Computed values

H2O2 adsorbed on bare TiN(111), ending in Ti, coverage 1.08 per nm², reacted: split into 2 × OH (on Ti), 1 O-O bond opened by r²SCAN+rVV10 (remark: the slab's magnetism is unchecked; the slab's magnetism is probably much exaggerated) → d_min(O_ads-Ti_surf) 2.11 Å